Formula, System, Method, Remark, Transition level above valence band of SnO (+1/0) [eV], Transition level above valence band of SnO (0/-1) [eV]
interstitial H near the interface of amorphous Al2O3 on SnO(001), "0.0 Å into the SnO from interface 1, bonded to 1 O at charge +1, bonded to 1 Sn at charge -1", r2SCAN+rVV10, "one site in one model; one charge is only metastable; includes a wider rearrangement of the stack; the H stays a proton, with its electrons on the stack's own atoms; the same calculation in HSE06 missed its lab check", 0.48, -0.02